[PBEsol on r2SCAN geometries] osmium (Os) (P6_3/mmc, hexagonal), Ta impurity (remark: the same calculation in r2SCAN missed its lab check on differences between solutes): equilibrium activation energy for diffusion by the vacancy mechanism, relative to its most stable site = 6.56 eV
[HSE06] SiO2 on the polar faces of GaN, Ga atom (bonded to 2 N at 1.94 to 1.98 Å and 1 O at 2.19 Å; 2.0 Å from the defect's centre; 0.6 Å into the GaN from the interface at the Ga face (0001) of GaN) at an N vacancy (charge 0; spin moment 1 μB; 1.3 Å into the GaN from the interface at the Ga face (0001) of GaN) in a stack (remark: one small model of the interface; atoms move off their sites): ground-state IAO charge of Ga = 0.67 e
[r²SCAN] Mo (Im-3m), Ta-N pair (Ta on Mo's site and interstitial N), 108-site supercell, 3.55 Å apart, sharing 2 host neighbours, N beside 6 Mo: relaxation volume difference ΔΩ_rel (pair minus sum of isolated defects) = 0.0 Å3, maximum displacement d_max of the host atoms = 0.36 Å, Ta Bader charge = 0.61 e, closest Ta-Mo contact = 2.75 Å, distance of the tantalum atom from its nominal lattice position = 0.02 Å, N Bader charge = -1.51 e
[optB88-vdW//rev-vdW-DF2] WOF(a) → WF(a) + O(a) on Si-terminated t-WSi2(112) predosed to a coverage of 9.6 F atoms/nm², supercell area of 1.24 nm² (remark: the same calculation in rev-vdW-DF2 missed its lab check on clean surfaces' barriers; the barrier may be too high, as the path starts above the reactants' lowest state; the surface itself rearranges; may include a further rebuilding of the surface): difference in gas-referenced transition-state energy between the covered and clean surfaces (covered − clean) = 0.82 eV
[HSE06-D3(BJ)//r2SCAN+rVV10] clean (110)-oriented AlAs surface, reaction Te(C2H5)2(g) → TeC2H5* + C2H5* (dissociative adsorption; TeC2H5 goes to the As atom and C2H5 to the Al atom) at two bonded surface atoms (bare Al and bare As), cell area 1.36 nm² (remark: not checked against measurements): energy change on reactant adsorption (adsorbed minus separated) = -1.80 eV, E_rxn of the product vs. separated reactants = -1.91 eV
[r2SCAN+rVV10] hydroxylated monoclinic HfO2(-111), with 2.3 terminal OH and 2.3 bridging OH per nm², band of the bend of OH bonded to Hf (one mode per cell) at the reacting site before the step O-H* + ZrCl4 → O-ZrCl3* + HCl, 1.3 nm² cell: weight of the assigned motion in the band = 80 %
[PBEsol] Sc2Al (P63/mmc), randomly placed Sc vacancies, 5.9 per 100 lattice sites, or 9% of the Sc sites (remark: many defects may have changed form on relaxing): density of states at the Fermi level = 1.0 states/(eV atom)
[r2SCAN+rVV10] adsorbate-free Cu(111), surface Cu atom (bonded to 9 Cu, and to N of the adsorbate; 0.2 Å above the adsorbate-free surface's top heavy atom; one of 2 alike) beside intact adsorbed Sb(NMe2)3, at a coverage of 1.14/nm²: smallest bond length d(Cu–Cu) = 2.49 Å, length of the longest copper–copper bond = 2.65 Å, Cu–N bond length to the adsorbate = 2.02 Å